CrMg$_3$O$_6$ (#146) / LDA+U / volume 9.6 Å³ per atom